Simulation summary

HgSc2Se2Te2 in C2 | PET-OMat-S (machine-learned potential) | formation enthalpy -0.89 eV per atom
Ca3InO in No. 221 | DFT-LDA | formation enthalpy -1.64 eV per atom
Ca2ScTaO6 in No. 225 | DFT-LDA | formation enthalpy -3.47 eV per atom
NaCaCoH6 in No. 216 | r²SCAN | formation enthalpy -0.49 eV per atom